Calculated properties

Within r²SCAN, neutral Oᵢ in ZrSiC₂ in R3m (64-atom cell, chemical potentials of the pure elements) is found to have a ΔEf of -2.75 eV.

A neutral Te vacancy (next to 3 Ta) in TaWTe4 in P-6m2 (24-atom cell, from the pure elements) was studied in optB88-vdW (remark: doubtful: it includes the strain energy of another functional's geometry), where its ΔEf equals 2.03 eV.

Within MACE-MPA-0 (machine-learned potential), neutral Fe_{Ni} in FeNiB₂ in Amm2 (24-atom cell, chemical potentials of the pure elements) is found to have a ΔEf of -0.46 eV.

Neutral v_{Mo} in W₃MoS₇Se in P3m1 (48-atom cell, chemical potentials of the pure elements) was studied in PBE+D3(BJ), where its ΔEf equals 6.85 eV.

Neutral Va_{V} in scheelite-type LuVO₄ in I4₁/a (24-atom cell, chemical potentials of the pure elements) was studied in PBE, where its ΔEf equals 15.40 eV.

Neutral Hf_{Nb} in HfTi₂Nb₂N₅ in C2/m (30-atom cell, chemical potentials of the pure elements) was studied in MACE-MPA-0 (machine-learned potential), where its ΔEf equals -1.54 eV.

Within SevenNet-0 (machine-learned potential), neutral In_{Cu} in Cu₂InScO₄ in P3̄m1 (32-atom cell, chemical potentials of the pure elements) is found to have a ΔEf of -0.20 eV.

Within PBE, neutral P_{Ga} in ordered Ga₀.₅Al₀.₅P in P3m1 (36-atom cell, chemical potentials of the pure elements) (remark: doubtful: it includes the strain energy of another functional's geometry) is found to have a ΔEf of 2.48 eV.

Within r²SCAN, neutral Va_{V} in MoVS₂Te₂ in P3m1 (24-atom cell, chemical potentials of the pure elements) (remark: doubtful: it includes the strain energy of another functional's geometry) is found to have a ΔEf of 3.09 eV.

Within PBE, a neutral Al interstitial in InAl5Sb6 in C222 (24-atom cell, from the pure elements) (remark: doubtful: it includes the strain energy of another functional's geometry) is found to have a ΔEf of 2.28 eV.

Within LDA, neutral Bᵢ in FeCoNi in Imm2 (27-atom cell, chemical potentials of the pure elements) is found to have a ΔEf of 0.11 eV.

Neutral v_{Hf} in HfTa₂C₃ in P3̄m1 (24-atom cell, chemical potentials of the pure elements) was studied in TPSS (remark: doubtful: it includes the strain energy of another functional's geometry), where its ΔEf equals 6.37 eV.

A neutral Ga interstitial in InGaAl4As6 in P2 (24-atom cell, from the pure elements) was studied in r²SCAN (remark: doubtful), where its ΔEf equals 3.30 eV.

Within PBE+D4, neutral v_{Te} (site 4 of 5) in ordered Mg₀.₂Zn₀.₈Te in Cm (30-atom cell, chemical potentials of the pure elements) (remark: doubtful: it includes the strain energy of another functional's geometry) is found to have a ΔEf of 3.06 eV.

Within GFN1-xTB (tight binding), neutral v_{Ti} (14-fold site) in omega-phase Ti (36-atom cell, chemical potentials of the pure elements) is found to have a ΔEf of 0.75 eV.

Within PET-OMat-S (machine-learned potential), neutral Si_{Nb} in Ti₂NbTaSi₄ in Pmmm (32-atom cell, chemical potentials of the pure elements) is found to have a ΔEf of 1.15 eV.